monoclinic HfO2 [P21/c], Lu on Hf's site next to interstitial Cu, charge -1, spin 1/2, about C1 symmetry, nucleus: Hf with 7 O at 2.07 to 2.28 Å and 1 Cu at 2.69 Å, 2.69 Å from the atom with the most spin
functional: r2SCAN on HSE06 geometries
remark: this charge is never the stable one
Voronoi atomic spin population ρ: 0.091 electrons

diamond cubic Si [Fd-3m], Au on Si's site next to Se on Si's site, charge +2, spin 1/2, about Cs symmetry, nucleus: Si with 3 Si at 2.32 to 2.35 Å and 1 Au at 2.41 Å, with the most spin
functional: PBEsol on HSE06 geometries
Voronoi atomic spin population ρ: 0.169 electrons

3C-carborundum [F-43m, cubic], B_C–V_C center, 3C polytype, charge 0, spin 1/2, about Cs symmetry, nucleus: Si with 3 C at 1.86 to 1.91 Å, 3.19 Å from the atom with the most spin, mean of 2 alike
functional: PBEsol on HSE06 geometries
remark: not a gapped ground state in this method
Voronoi atomic spin population ρ: 0.075 electrons